Simulation summary

Within r2SCAN+rVV10, tetragonal Sc2Bi (P4/nmm) is found to have a formation energy per atom of -0.68 eV atom⁻¹.

Within r²SCAN, chalcopyrite MgSnP2 is found to have a formation energy per atom of -0.41 eV atom⁻¹.

Within r²SCAN, tetragonal NdBiO2Br2 (P4/nmm) is found to have a formation energy per atom of -2.20 eV atom⁻¹.

orthorhombic Na2Zn2Si2O7 (Ama2) was studied in r2SCANh, where its formation energy per atom equals -2.44 eV atom⁻¹.

Within r²SCAN, orthorhombic MoNiB2 (Pnma) is found to have a formation energy per atom of -0.39 eV atom⁻¹.

cubic LiPu4Ir3 (Im-3m) was studied in r²SCAN, where its formation energy per atom equals -0.48 eV atom⁻¹.

RhIn2Si2 (C2/m) was studied in r²SCAN, where its formation energy per atom equals -0.13 eV atom⁻¹.

Within HSE06+D3, monoclinic Cu2ZnIn2S5 (Cm) is found to have a formation energy per atom of -0.68 eV atom⁻¹.